Task: estimate the r²SCAN result for Ag5ZnSb (space group P4/mmm).
Answer: ΔHf 0.09 eV atom⁻¹